{"formula": "SnHgAg₂S₃Se", "sg": "Cm", "case": "point defect Cl_S (site 1 of 2), substituted fraction x = 1/12", "xc": "PBEsol", "calculated occupied-unoccupied gap [eV]": 0.000}